Calculated properties

According to r2SCAN+rVV10, Pd2Te3 (R-3m) has a shear modulus of elasticity of 28 GPa and an E-modulus of 73 GPa.

According to r2SCAN meta-GGA, Cu2ZnGeTeSe3 (Cm) has a shear modulus of elasticity of 29 GPa and an E-modulus of 75 GPa.

At the r2SCAN+U level, neodymium nickel oxide (Nd$_2$NiO$_4$) (Cmce) shows a shear modulus of elasticity of 75 GPa and an E-modulus of 193 GPa.

At the DFT (PBEsol) level, MgVB4 (P6/mmm) shows a shear modulus of elasticity of 173 GPa and an E-modulus of 403 GPa.

According to r2SCAN+U+rVV10, rhombohedral CsMoBr₆ (R3̄m, #166) has a shear modulus of elasticity of 8 GPa and an E-modulus of 20 GPa.

According to r2SCAN+rVV10, gold niobium selenide (AuNb$_2$Se$_6$) (C2/m) has a shear modulus of elasticity of 20 GPa and an E-modulus of 51 GPa.

At the DFT (PBEsol) level, YRuGa2 (Pnma) shows a shear modulus of elasticity of 35 GPa and an E-modulus of 95 GPa.

According to r2SCAN meta-GGA, intermetallic RhCu$_4$ (I4/m) has a shear modulus of elasticity of 57 GPa and an E-modulus of 154 GPa.

According to r2SCAN meta-GGA, Na$_3$Ga$_3$Te$_2$O$_{12}$ (Ia$\bar{3}$d) has a shear modulus of elasticity of 64 GPa and an E-modulus of 161 GPa.

According to r2SCAN+rVV10, Cs2NaSbCl6 double perovskite (Fm-3m) has a shear modulus of elasticity of 13 GPa and an E-modulus of 34 GPa.

According to r2SCAN+rVV10, TiSCl (Pmmn) has a shear modulus of elasticity of 27 GPa and an E-modulus of 64 GPa.

At the r2SCAN meta-GGA level, calcium praseodymium silicide (Ca$_2$PrSi$_4$) (Immm) shows a shear modulus of elasticity of 51.3 GPa and an E-modulus of 124 GPa.

At the r2SCAN meta-GGA level, CaYZn10 (Pmmm) shows a shear modulus of elasticity of 53 GPa and an E-modulus of 131 GPa.

According to DFT (PBEsol), rock salt SnAs (Fm$\bar{3}$m) has a shear modulus of elasticity of 40 GPa and an E-modulus of 101 GPa.

At the r2SCAN meta-GGA level, Mg4SiS6 (Cc) shows a shear modulus of elasticity of 21 GPa and an E-modulus of 54 GPa.

At the r2SCAN meta-GGA level, intermetallic LaCu$_3$Al$_2$ (Cmmm) shows a shear modulus of elasticity of 55 GPa and an E-modulus of 139 GPa.

In the lab, ScAlO3 (perovskite, Pnma) shows a shear modulus of 140 GPa (isotropic aggregate). At the r2SCAN meta-GGA level, scandium aluminum oxide (ScAlO$_3$) (P6$_3$cm) shows a shear modulus of elasticity of 112 GPa and an E-modulus of 284 GPa.

At the r2SCAN meta-GGA level, CsAsF$_4$ (P2$_1$) shows a shear modulus of elasticity of 6 GPa and an E-modulus of 16 GPa.

According to r2SCAN meta-GGA, intermetallic ScGa$_2$ (Imma) has a shear modulus of elasticity of 56 GPa and an E-modulus of 139 GPa.

According to r2SCAN meta-GGA, MgZn3O4 (Pmn21) has a shear modulus of elasticity of 44 GPa and an E-modulus of 119 GPa.

According to r2SCAN meta-GGA, intermetallic La$_2$PtGa (Amm2) has a shear modulus of elasticity of 14 GPa and an E-modulus of 39 GPa.

According to r2SCAN meta-GGA, GaP3O9 (Cc) has a shear modulus of elasticity of 54 GPa and an E-modulus of 129 GPa.

At the r2SCAN meta-GGA level, cobalt palladium oxide (Co$_3$PdO$_6$) (P2/m) shows a shear modulus of elasticity of 97 GPa and an E-modulus of 255 GPa.

According to r2SCAN+U, Gd$_3$Cu$_4$P$_4$O$_2$ (I4/mmm) has a shear modulus of elasticity of 51 GPa and an E-modulus of 132 GPa.